{"compound": "trigonal Cd2AlSbSe2", "space_group": "P3m1, #156", "system": "neutral point defect V(Se), Se-rich", "method": "r2SCAN+rVV10", "formation enthalpy [eV]": 2.92}
{"compound": "anti-K2NiF4-type Ca4As2O", "method": "G0W0 with spin-orbit coupling", "theoretical bandgap energy [eV]": 2.48}
{"compound": "AgGaTe2", "space_group": "I-42d", "method": "G0W0 from r2SCAN (with r2SCAN's spin-orbit coupling added)", "theoretical minimum direct gap minus fundamental gap from G0W0 with spin-orbit coupling [eV]": 0.00}
{"compound": "CdI2-type VI2", "space_group": "P-3m1", "method": "r2SCAN+rVV10", "exfoliation energy per unit area [meV Å⁻²]": 13.8}
{"compound": "Ca4HfN4", "space_group": "P-1", "method": "a search for surface states (r2SCAN)", "theoretical in-gap extent of unoccupied surface states below the bulk CBM [eV]": 0.52, "theoretical in-gap extent of occupied surface states above the bulk VBM [eV]": 0.03, "theoretical total in-gap energy width of surface states [eV]": 0.56}
{"compound": "monoclinic Ba2WO3F4 (001) surface", "space_group": "Cc, #9", "method": "r2SCAN", "E_surf [J/m²]": 0.47}
{"compound": "tetragonal ScRh2Sn2", "space_group": "P4/nmm, #129", "system": "no spin", "method": "r2SCAN", "formation energy from the elements [eV/atom]": -0.52}
{"compound": "orthorhombic SrGa2S4 (strontium thiogallate)", "space_group": "Cccm, #66", "method": "the study of doping limits (r2SCAN, against HSE06's band edges)", "upper limit of the Fermi level under n-type doping, measured down from the CBM [eV]": 0.55, "E_pin(p-type) − E_VBM [eV]": 0.45}
{"compound": "orthorhombic K4Sn3Se8", "space_group": "Ccce, #68", "method": "r2SCAN", "ion-clamped dielectric constant (r²SCAN)": 5.08}
{"compound": "cubic Sr3Ta4O12", "space_group": "Im-3m, #229", "method": "r2SCAN", "average volume per atom [Å3/atom]": 13.4}
{"compound": "monoclinic ordered NiGe0.5Si0.5 (001) surface", "space_group": "P2_1/m, #11", "system": "no spin", "method": "r2SCAN+rVV10", "vacuum work function [eV]": 4.60}
{"compound": "ScNi2Ga", "space_group": "Fm-3m", "system": "(110) surface, no spin", "method": "r2SCAN+rVV10", "E_surf [J/m²]": 1.74}
{"compound": "HoGaO3", "space_group": "Pnma", "system": "(100) surface", "method": "r2SCAN", "E_surf [J/m²]": 1.50}
{"compound": "tetragonal Sr2HfO4", "space_group": "P4_2/ncm, #138", "method": "r2SCAN", "theoretical minimum vertical gap between the valence and conduction bands [eV]": 4.45}
{"compound": "hexagonal Mn6Si2B", "space_group": "P-62m, #189", "method": "r2SCAN", "mass density [g/cm^3]": 6.12, "energy relative to competing phases [meV atom⁻¹]": 38, "atomization energy per atom [eV/atom]": 4.19, "Fermi-level density of states [per eV per atom]": 0.44}
{"compound": "Y2CSe", "space_group": "P63/mmc", "method": "r2SCAN+rVV10", "magnetic moment per atom [μ_B/atom]": 0.00}